Simulation summary

crystal  space group  system  method  remark  E_vac − E_CBM [eV]  experiment
(001)-oriented rock-salt PbS surface  -  11.8 Å film  DFT (PBEsol)  -  3.32  PbS (Fm-3m): electron affinity = 4.6 eV (300 K)
Si3H  -  sheet  DFT-LDA  -  3.99  -
ZrSSe  P3m1  sheet, 1 layer  HSE06@PBE  doubtful  4.75  -
WMo3S8  Cm  sheet, 1 layer  HSE06@PBE  -  3.80  -
(11-20)-oriented SnSi5 surface  P3m1, No. 156  6.0 Å film, hydrogen-capped  DFT (PBE)  -  3.37  -
CdF2  -  (111) film, about 10 Å thick  HSE06@PBE  -  4.85  -
(11-20)-oriented HgZnSeTe surface  P3m1, No. 156  6.5 Å film  r2SCAN meta-GGA  -  4.08  -
SnSb2Te4  R-3m, No. 166  sheet, 2 layers  r²SCAN+rVV10  -  4.28  -
Bi2O2Se  I4/mmm  (100) surface, 7.7 Å film  PW91  -  3.41  -
ordered InSe0.5S0.5  R3m, No. 160  sheet, 2 layers  PBE+D3  doubtful  4.54  -
(100)-oriented tetragonal double perovskite Sr2GaSbO6 surface  -  8.3 Å film  WC  -  4.70  -
(11-20)-oriented InBPAs surface  P3m1, No. 156  7.4 Å film  DFT (PBE)  -  4.10  -
(100)-oriented Ga2Al3P2As3 surface  Imm2, No. 44  4.0 Å film  TPSS  -  3.56  -
(11-20)-oriented HgCd2S2Se surface  P3m1, No. 156  8.4 Å film  PBE+D3(BJ)  -  4.45  -
HfO2  -  (100) film, about 8 Å thick, with Se for the outermost O  DFT (PBE)  -  4.79  -
(110)-oriented chalcopyrite MgGeAs2 surface  -  6.3 Å film  r2SCAN meta-GGA  -  4.72  -